DFT results

1. bare Cu(100) slab, Cl atom (bonded to B, and to 2 Cu of the surface) of intact adsorbed BCl3, surface coverage 0.99 nm⁻²: r²SCAN+rVV10 bond distance R(Cl–B) 1.92 Å, adsorbate–substrate bond distance d(Cl–Cu) 2.49 Å, height above the topmost non-hydrogen atom of the adsorbate-free surface 2.2 Å